r2SCAN predicts that Na₂PdS₂ (space group Cmc2₁) has a second-order elastic constant C11 of 127 GPa, a second-order elastic constant C12 of 26.5 GPa, a second-order elastic constant C13 of 25.1 GPa, a second-order elastic constant C22 of 55.9 GPa, a second-order elastic constant C23 of 34.7 GPa and a second-order elastic constant C33 of 52.8 GPa.

r2SCAN gives CaRhCu (space group Imma) a second-order elastic constant C44 of 49.3 GPa, a second-order elastic constant C55 of 58.2 GPa and a second-order elastic constant C66 of 33.8 GPa.